Crystal  System  Theory  Result
transition state of the gas-phase protolysis WOCl4 + (CH3)3CNH2 → WO((CH3)3CNH)Cl3 + HCl  along the singlet reaction coordinate  ωB97X-D3(BJ)  bond-forming H···Cl distance 1.40 Å; Mayer bond order between the bond-forming H and Cl atoms 0.72
entrance-channel complex of the gas-phase MoCl5 + SiH3NHSiH3 → Mo(N(SiH3)2)Cl4 + HCl reaction  doublet; second reactant: a molecular model of an imide bridge; surface modeled: silicon nitride  ωB97X-D3(BJ)  H–Cl separation for the bond created by the reaction 2.52 Å; Mayer bond order of the new H–Cl bond made by the reaction 0.00
TS of the silylation Nb(CH3)3Cl2(g) + SiH4(g) → Nb(SiH3)(CH3)3Cl(g) + HCl(g)  along the singlet reaction coordinate  ωB97X-D3(BJ)  bond-forming H···Cl distance 1.32 Å; Mayer bond order between the bond-forming H and Cl atoms 0.81
the product complex of the gas-phase protolysis CuCl + HI → CuI + HCl  singlet  ωB97X-D3(BJ)  H–Cl separation for the bond created by the reaction 1.29 Å; Mayer bond order of the new H–Cl bond made by the reaction 0.95